Task: estimate the HSE06 result for orthorhombic CaNiAl in No. 57.
Answer: theoretical E_gap 0.00 eV

Task: estimate the HSE06 result for Li2AgPSe4 in I-42m.
Answer: theoretical E_gap 2.38 eV

Q: What does HSE06@PBE give for trigonal HgZn2Te3 in No. 156?
A: The theoretical E_gap is 1.00 eV.

Task: estimate the PBEsol result for the (110) face of monoclinic Cd2Mn3O8 in No. 12 (10.0 Å thin film) (remark: not the ground state).
Answer: theoretical E_gap 0.46 eV

Task: estimate the r2SCAN result for GaAl3P2As2 in Amm2.
Answer: theoretical E_gap 1.59 eV

Q: What does HSE06 give for orthorhombic GaAlS3 in No. 62?
A: The theoretical E_gap is 3.83 eV.

Q: What does HSEsol give for a (11-20) surface slab of Sr2AsI (approximately 9 Å thick, indexed in the unit cell of the ordered structure)?
A: The theoretical E_gap is 1.73 eV.

Task: estimate the LDA result for the (0001) face of rhombohedral Au4In2Sb in No. 166 (13.2 Å thin film).
Answer: theoretical E_gap 0.00 eV

Task: estimate the optB88-vdW result for the (11-20) face of hexagonal VW2CN2 in No. 187 (5.7 Å thin film).
Answer: theoretical E_gap 0.00 eV

Q: What does HSE06 give for tetragonal TiW4 in No. 87?
A: The theoretical E_gap is 0.00 eV.

Q: What does HSE06 give for the (100) face of monoclinic La3Cu2Zn7 in No. 12 (4.4 Å thin film)?
A: The theoretical E_gap is 0.00 eV.

Task: estimate the HSE06 result for the (10-10) face of hexagonal Sc6AgTe2 in No. 189 (20.2 Å thin film).
Answer: theoretical E_gap 0.00 eV

Task: estimate the HSE06 result for the (110) face of tetragonal AgIn4 in No. 87 (9.8 Å thin film).
Answer: theoretical E_gap 0.00 eV

Q: What does HSE06 give for a (100) surface slab of RhNi3 (t_film ≈ 8 Å, surface ∥ parent {0001}_hex, Pd replacing the outermost Ni)?
A: The theoretical E_gap is 0.00 eV.

Task: estimate the HSE06 result for the (100) face of tetragonal Rb2PdH4 in No. 139 (6.0 Å thin film).
Answer: theoretical E_gap 4.03 eV

Q: What does HSEsol give for the (100) face of tetragonal WZnAl2 in No. 119 (5.5 Å thin film)?
A: The theoretical E_gap is 0.00 eV.